First-principles data

When a native yttrium interstitial (Y$_{i}$) in LaY$_{7}$O$_{12}$ (lanthanum yttrium oxide) (C2/c, #15) (Δμ at the growth limit of lowest defect ΔH$_{f}$) is calculated with r²SCAN with HSE06 band edges (remark: further charges may be stable), the formation energy with Fermi level in mid gap is 0.21 eV.

When a vacancy of O next to a vacancy of O in anatase TiO2 (I41/amd) is calculated with HSE06 hybrid DFT (remark: shallow levels aren't counted), the only stable charge is 4 e.

When the (011) surface of Mg$_{2}$Ir$_{2}$Ge (magnesium iridium germanide) (Immm, #71) (terminated by a half layer of Ge over Ir) is calculated with r2SCAN meta-GGA, the tensile surface stress averaged over directions is 1.7 N/m.

We ran r2SCAN meta-GGA on the (100) surface of NbO$_{2}$ (niobium oxide) (I4$_{1}$/a, #88) (terminated by O over O and Nb, from the bulk band edges) and found that its electron affinity is 4.7 eV.

When a hydrogen interstitial defect (H$_{i}$) in Ba$_{3}$SrZn$_{2}$W$_{2}$O$_{12}$ (R3m, #160) is calculated with r²SCAN with HSE06 band edges (remark: further charges may be stable), the unpaired electrons (charge +1) is 0.00 and the unpaired electrons (charge 0) is 1.

We ran HSE06 hybrid DFT on a random alloy of In0.208Sc1.792O3 (Ia-3) and found that its calculated band gap is 5.6 eV.

We ran RPA+ on r²SCAN's orbitals on Si$_{i}$ diffusion in bixbyite Y$_{2}$O$_{3}$ (+4 charge state) (remark: this method missed its lab check) and found that its migration barrier (in all three dimensions) is 2.98 eV.

We ran r²SCAN with HSE06 band edges on a missing sodium atom (V$_{Na}$) in Na$_{2}$PtH$_{6}$ (sodium platinum hydride) (Fm$\bar{3}$m, #225) (assuming phase equilibrium with the bulk decomposition products) (remark: further charges may be stable) and found that its formation energy with Fermi level in mid gap is 2.71 eV.